First-principles data

[HSE06 on r2SCAN geometries] amorphous indium gallium zinc oxide with an atomic ratio of In:Ga:Zn = 1:1:4, O atom (bonded to 2 Ga and 1 Zn; 3.66 Å from the defect) at an O vacancy (charge +2; the missing O was bonded to 1 In, 1 Ga and 2 Zn; nearest metals Zn at 1.7 Å, Zn at 2.1 Å, Ga at 2.3 Å, In at 2.7 Å and Zn at 3.1 Å) (remark: such values missed their lab check; a learned potential made the glass): quadrupole coupling C_Q of ¹⁷O = 5.45 MHz
[rev-vdW-DF2] loss of one H atom from adsorbed SiHCH2CHCH2 to the Co/Si-terminated CoSi2(110) surface, leaving SiCH2CHCH2* and H* (remark: the saddle has no imaginary mode on a rigid slab): Si-H distance in the transition state (breaking bond) = 2.08 Å, net Bader charge on the adsorbate in the transition state = 0.09 e, zero-point correction to the forward barrier = -0.07 eV
[HSE06 ΔSCF on r2SCAN geometries] low-density amorphous InGaZnO4 (5.24 g/cm³), hydroxyl's O at an O vacancy holding two H (charge +2) (remark: a learned potential made the glass; without the cell's charged background, about 0.2 eV higher per unit of positive charge; some sites include a lasting rearrangement of the glass): core-level O 1s binding-energy shift (relative to its element's mean in the defect-free film, mean over 8 sites) = 1.56 eV, core-level O 1s binding-energy shift (relative to its element's mean in the defect-free film, lowest of 8 sites) = 0.86 eV, core-level O 1s binding-energy shift (relative to its element's mean in the defect-free film, highest of 8 sites) = 2.37 eV
[r2SCAN-D4//PBE0-D3(BJ)] the gas-phase reaction PtCl3 → PtCl2 + Cl (remark: not checked against measurements; spin-orbit coupling is treated only roughly): bond dissociation enthalpy at 298 K = 197.8 kJ/mol
[harmonic transition-state theory on optB88-vdW//rev-vdW-DF2] reaction Rh(cod)(Cp)* → Rh(Cp)* + cod* on Rh(111) precovered with 3.8 NH per nm², 1.57 nm² cell, cod: 1,5-cyclooctadiene (remark: the same calculation in rev-vdW-DF2 missed its lab check on clean surfaces' barriers; DFT didn't follow the whole path; may be too fast, as any rise to the separated fragments isn't counted): log10 of the forward rate constant in s⁻¹ (200 °C) = -5.6, log10 of the forward rate constant in s⁻¹ (300 °C) = -2.3, log10 of the forward rate constant in s⁻¹ (400 °C) = 0.1, log10 of the reaction probability per collision from the gas (300 °C, if the layer doesn't block it) = -10.0
[harmonic transition-state theory on optB88-vdW//rev-vdW-DF2] the reaction Ti(Cp)* → Ti(cyclo[CCHCHCHCH])* + H* on Al-terminated γ-TiAl(110) (remark: the same calculation in rev-vdW-DF2 missed its lab check on barriers): log10 of the forward rate constant in s⁻¹ (200 °C) = -4.9, log10 of the forward rate constant in s⁻¹ (300 °C) = -1.9, log10 of the forward rate constant in s⁻¹ (400 °C) = 0.2, log10 of the backward rate constant in s⁻¹ (300 °C, per site at unit coverages) = 0.5
[scalar-relativistic r2SCAN] free pair of neutral beryllium and scandium atoms, interaction energy as a fraction of the bare internuclear repulsion, lowest state identified (remark: not checked against measurements): screening function (0.07 Å apart) = 0.621, screening function (0.1 Å apart) = 0.525, screening function (0.125 Å apart) = 0.463, screening function (0.15 Å apart) = 0.412, screening function (0.2 Å apart) = 0.333, screening function (0.25 Å apart) = 0.267
[HISS] β-Si3N4 (space group P6_3/m), point defect Sb_N, 3-coordinate N site, mean N–Si bond length 1.74 Å, spin-only moments 1 μB (charge +1) and 0 μB (charge 0) (remark: it has rearranged away from the named sites; one charge is never the lowest (negative U)): mass-weighted displacement ΔQ between the charge states (+1/0) = 2.53 amu^½ Å, largest displacement of an atom between the charge states (+1/0) = 0.37 Å
[harmonic transition-state theory on RPBE//rev-vdW-DF2] CH3NH* dissociation into CH3* and NH* on Mo(111): log10 of the forward rate constant in s⁻¹ (200 °C) = -3.2, log10 of the forward rate constant in s⁻¹ (300 °C) = -0.3, log10 of the forward rate constant in s⁻¹ (400 °C) = 1.7, log10 of the backward rate constant in s⁻¹ (300 °C, per site at unit coverages) = -3.9
[r2SCAN-D4//ωB97X-D3(BJ)] gas-phase dissociative ionization e⁻ + i-Si4H10 → SiH(SiH3)2⁺ + SiH3 + 2 e⁻ (remark: not checked against measurements): thermochemical threshold energy at 0 K = 10.49 eV
[optB88-vdW//rev-vdW-DF2] Al(N,N'-dimethylacetamidinate)Cl2 fragment on Al/Ni-terminated NiAl(110), Me-amd: N,N'-dimethylacetamidinate (remark: the same calculation in rev-vdW-DF2 missed its lab check on binding energies): harmonic free energy of adsorption at 10 Pa (200 °C) = -0.10 eV, harmonic free energy of adsorption at 10 Pa (300 °C) = 0.21 eV, harmonic free energy of adsorption at 10 Pa (400 °C) = 0.52 eV
[RPBE//rev-vdW-DF2] Co(PF3)2(ads) → Co(PF3)(ads) + PF3(ads) on mixed-terminated (Co/Si) CoSi(100) (remark: this method puts whole depositions too far uphill; a bond is so stretched that an adsorbate may be little more than its pieces): reaction energy (each species adsorbed separately) = -0.11 eV